First-principles data

| Compound | Space group | System | Method | Volume [Å³ per atom] |
|---|---|---|---|---|
| Co2Ni2Cu3 | Imm2 | uniaxial strain ε = -1.5% along [001] | PBEsol | 11 |